Simulation summary

With WC, we obtain for TiSi2O6 (space group C2) an energy of mixing from SiO2 and TiO2 in the P3221 structure of 4.778 meV/atom.